| Formula | Symmetry | Functional | Result |
|---|---|---|---|
| LiCaZn4Ga2Al2 | No. 21 | WC | density of states within about 0.4 eV of the Fermi energy 0.365 states/eV per atom |
| ZrRuGa | No. 189 | PBEsol | lowest optical phonon frequency at Γ (imaginary shown as negative) 105.4 cm-1; ρab (phonon-limited, 300 K) 85.37 micro-ohm cm; c-axis electron-phonon resistivity at 300 K 52.88 micro-ohm cm; electron-phonon coupling strength λ 0.289; average distance an electron travels between collisions at 300 K 6.055 nm |